4H-SiC (P63mc), Mg on Si's site next to interstitial C, on the quasi-cubic site of Si, net spin 0 μB at charge +2 and 1 μB at charge +1, in a metastable form at charge +1 / HISS (remark: the same atoms are lower as another defect; such barriers missed their lab check, and real ones can be far lower) / Marcus barrier for conduction-band electron capture by the +2 charge state: 1.21 eV / hole capture barrier Eb (classical, CCD, initial charge state q = +1): 0.17 eV / Marcus hole-capture barrier, q = +1: 0.12 eV